DFT results

DFT-PBEsol gives monoclinic ZnMgO2 (Cm) ((001) plane strained biaxially by -3%) a volume of 11.5 Å³ per atom.